DFT results

AlB2-type molybdenum diboride / PBE / shear modulus μ 165 GPa / E 420 GPa [experiment: MoB2 (phase not stated): Young's modulus = 569 GPa]